{"formula": "bare Rh(111) slab", "case": "surface Rh atom (bonded to 9 Rh, and to S of the adsorbate; 0.1 Å above the adsorbate-free surface's top heavy atom) beside intact adsorbed SOCl2, coverage 1.01 per nm²", "xc": "r2SCAN ΔSCF on r2SCAN+rVV10 geometries", "remark": "at best metastable, as a reacted form is lower", "Rh 3d5/2 XPS peak position on a Fermi-referenced binding-energy scale calibrated with one measured line [eV]": 307.33, "Rh 3d5/2 relative binding energy (substrate line set to zero) [eV]": 0.11, "initial-state component of the Rh 3d5/2 binding energy shift with respect to the substrate line [eV]": -0.12, "final-state contribution to the Rh 3d5/2 core-level shift relative to the substrate peak [eV]": 0.23}